| Compound | Theory | Remark | 298 K reaction enthalpy [eV] |
|---|---|---|---|
| reaction MoH2(EtCp)2(g) + 28/3 O3(g) → Mo(s) + 14 CO2(g) + 10 H2(g) | ωB97M-V with measured sublimation enthalpies | this method missed its lab check | -75.01 |
| reaction TaCp(CO)4(g) + 3/2 [Al(N(CH3)2)3]2(g) → Al3Ta(s) + CpH(g) + 9 CH3NCH2(g) + 4 CO(g) + 4 H2(g) | ωB97M(2) with measured sublimation enthalpies and rev-vdW-DF2's formation energy of the solid | the same calculation in ωB97M-V missed its lab check | 17.47 |